r2SCAN molecular dynamics predicts that the recoil ejection of SiH from the surface of (111) face of silicon with one hydrogen atom bonded to each outermost atom (whole-group kick to SiH, θ = 50° from the outward normal, φ random over open azimuths, E_recoil = 10.3 eV, 3 Si-Si bonds to the surface, Si 1.50 Å below the top atom, A = 1.15 nm², T = 0 K, one run) has a backward pull on the SiH unit 117.46 fs into the trajectory of 1.06 eV/Å, a backward pull on the SiH unit 156.97 fs into the trajectory of 0.12 eV/Å and a backward pull on the SiH unit 212.06 fs into the trajectory of 0.14 eV/Å.